Computed values

NbMoO5 in Amm2, -2.25% biaxial strain in the (001) plane, other dimensions held | DFT (PBE) (remark: doubtful) | highest spin moment of any atom: 0.194 Bohr magnetons